First-principles data

r²SCAN on r²SCAN+rVV10 geometries run on Ru(0001)-(2×2) with 0.25 ML of O in hcp sites, surface Ru atom (bonded to O and 9 Ru, and to Zn of the adsorbate; 1.1 Å below the adsorbate-free surface's top heavy atom; one of 3 alike) beside the adsorbed product of the step ZnEt2 → ZnEt* + Et*, coverage 0.99 per nm² (remark: the product may have lower forms) finished: Ru Bader charge (ground state) = 0.15 e, final-state Bader charge of Ru, including the core-hole charge = -0.15 e